Calculated properties

bismuth oxide (Bi4O7) (P-1); DFT (r2SCAN); density ρ 9.15 g cm⁻³; energy above the convex hull of competing phases -13 meV/atom; crystal binding energy relative to isolated atoms 3.83 eV atom⁻¹
CMg2N4Ti (P-3m1); r²SCAN+rVV10; density ρ 3.43 g cm⁻³; energy above the convex hull of competing phases 30 meV/atom; crystal binding energy relative to isolated atoms 5.61 eV atom⁻¹
aluminum bismuth antimonide (Al2BiSb) (Pna2_1); r²SCAN+rVV10; density ρ 5.25 g cm⁻³; energy above the convex hull of competing phases 23 meV/atom; crystal binding energy relative to isolated atoms 3.30 eV atom⁻¹
CrITe (I4_1md); r²SCAN+rVV10; density ρ 5.78 g cm⁻³; energy above the convex hull of competing phases 6 meV/atom; crystal binding energy relative to isolated atoms 3.11 eV atom⁻¹
Sr4SiSe2 (P63/mmc); DFT (r2SCAN); density ρ 4.02 g cm⁻³; energy above the convex hull of competing phases 200 meV/atom; crystal binding energy relative to isolated atoms 3.77 eV atom⁻¹
H2Li2P2Zn3 (P2_1); DFT (r2SCAN); density ρ 3.39 g cm⁻³; energy above the convex hull of competing phases 42 meV/atom; crystal binding energy relative to isolated atoms 2.51 eV atom⁻¹
barium strontium calcium silicide (BaSrCa2Si2) (Pmn2_1); DFT (r2SCAN); density ρ 3.15 g cm⁻³; energy above the convex hull of competing phases 5 meV/atom; crystal binding energy relative to isolated atoms 3.42 eV atom⁻¹
bismuth indium selenide (Bi3InSe6) (P3m1); r²SCAN+rVV10; density ρ 6.90 g cm⁻³; crystal binding energy relative to isolated atoms 3.13 eV atom⁻¹
copper iron oxide (Cu4Fe2O5) (Pc); r²SCAN+U; density ρ 4.80 g cm⁻³; energy above the convex hull of competing phases 100 meV/atom
Ti2Fe3Si (P63/mmc); DFT (r2SCAN); density ρ 6.25 g cm⁻³; energy above the convex hull of competing phases -46 meV/atom; crystal binding energy relative to isolated atoms 5.16 eV atom⁻¹; D(E_F) 0.36 per eV per atom
tin telluride (Sn5Te4) (P-3m1); r²SCAN+rVV10; density ρ 6.29 g cm⁻³; energy above the convex hull of competing phases 15 meV/atom; crystal binding energy relative to isolated atoms 3.28 eV atom⁻¹; D(E_F) 0.03 per eV per atom
copper iron rhodium oxide (Cu5FeRh6O13) (P-6m2); r²SCAN+U; density ρ 6.84 g cm⁻³; energy above the convex hull of competing phases 13 meV/atom
MoSi2-type Al2Fe, spin-paired calculation; DFT (r2SCAN); density ρ 4.88 g cm⁻³; crystal binding energy relative to isolated atoms 4.20 eV atom⁻¹
nickel iron chloride (NiFe2Cl6) (I-42d); r²SCAN+U+rVV10; density ρ 3.35 g cm⁻³; energy above the convex hull of competing phases 4 meV/atom
BaCu4N2 (P-1), no spin; DFT (r2SCAN); density ρ 6.55 g cm⁻³; crystal binding energy relative to isolated atoms 4.03 eV atom⁻¹; D(E_F) 0.409 per eV per atom
potassium vanadium telluride (KVTe2) (Cmcm); DFT (r2SCAN); density ρ 4.83 g cm⁻³; energy above the convex hull of competing phases 2 meV/atom; crystal binding energy relative to isolated atoms 3.34 eV atom⁻¹; D(E_F) 0.25 per eV per atom
Cs3ReF8 (I4/mmm); DFT (r2SCAN); density ρ 4.98 g cm⁻³; energy above the convex hull of competing phases 94 meV/atom; crystal binding energy relative to isolated atoms 4.09 eV atom⁻¹
bismuth selenide (Bi4Se5) (P2_1/m); r²SCAN+rVV10; density ρ 7.69 g cm⁻³; energy above the convex hull of competing phases 13 meV/atom; crystal binding energy relative to isolated atoms 3.03 eV atom⁻¹; D(E_F) 0.00 per eV per atom
intermetallic KHgSn (C2/m); r²SCAN+rVV10; density ρ 6.62 g cm⁻³; energy above the convex hull of competing phases 53 meV/atom; crystal binding energy relative to isolated atoms 1.98 eV atom⁻¹; D(E_F) 0.53 per eV per atom
Ag2Se (P-3m1); r²SCAN+D4; density ρ 7.78 g cm⁻³; energy above the convex hull of competing phases 67 meV/atom; D(E_F) 0.06 per eV per atom [experimental value: Ag2Se (P212121): density 8 g/cm³]
radium molybdenum oxide (Ra2MoO4) (Pnma); DFT (r2SCAN); density ρ 7.48 g cm⁻³; energy above the convex hull of competing phases 120 meV/atom; crystal binding energy relative to isolated atoms 5.29 eV atom⁻¹
Hf2PS2 (P-3m1); r²SCAN+rVV10; density ρ 7.28 g cm⁻³; crystal binding energy relative to isolated atoms 6.24 eV atom⁻¹; D(E_F) 0.263 per eV per atom
CrIPo (C2/m); r²SCAN+rVV10; density ρ 6.96 g cm⁻³; energy above the convex hull of competing phases -29 meV/atom; crystal binding energy relative to isolated atoms 2.97 eV atom⁻¹
BC3N (R3m); DFT (r2SCAN); density ρ 3.50 g cm⁻³; energy above the convex hull of competing phases 199 meV/atom; crystal binding energy relative to isolated atoms 7.12 eV atom⁻¹
manganese chromium vanadium telluride (MnCr2VTe6) (P-31m); DFT (r2SCAN); density ρ 6.41 g cm⁻³; energy above the convex hull of competing phases 16 meV/atom; crystal binding energy relative to isolated atoms 3.35 eV atom⁻¹; D(E_F) 0.19 per eV per atom
calcium titanium arsenide (Ca4TiAs4) (P2_12_12_1); DFT (r2SCAN); density ρ 3.73 g cm⁻³; crystal binding energy relative to isolated atoms 4.01 eV atom⁻¹
strontium silver fluoride (Sr2AgF7) (P2_1); DFT (r2SCAN); density ρ 4.78 g cm⁻³; energy above the convex hull of competing phases 14 meV/atom; crystal binding energy relative to isolated atoms 4.28 eV atom⁻¹
NbRuS4 (P1); r²SCAN+rVV10; density ρ 5.22 g cm⁻³; energy above the convex hull of competing phases 69 meV/atom; crystal binding energy relative to isolated atoms 5.21 eV atom⁻¹; D(E_F) 0.09 per eV per atom
AgGa4P3Se2 (C2); r²SCAN+rVV10; density ρ 4.88 g cm⁻³; energy above the convex hull of competing phases 46 meV/atom; crystal binding energy relative to isolated atoms 3.60 eV atom⁻¹
Ca2GeP4Pt (C2/c); DFT (r2SCAN); density ρ 4.59 g cm⁻³; energy above the convex hull of competing phases 225 meV/atom; crystal binding energy relative to isolated atoms 4.14 eV atom⁻¹
BiFeMnO12Sb2Sr3 (Cc); DFT (r2SCAN); density ρ 6.51 g cm⁻³; energy above the convex hull of competing phases 45 meV/atom; crystal binding energy relative to isolated atoms 4.90 eV atom⁻¹
CdI2-type SiS2 (P-3m1); r²SCAN+rVV10; density ρ 2.79 g cm⁻³; energy above the convex hull of competing phases 100 meV/atom; crystal binding energy relative to isolated atoms 4.30 eV atom⁻¹ [experimental value: SiS2 (Ibam): density 2020 kg/m³ (298 K), cohesive energy 4.21 eV per atom (heats of formation)]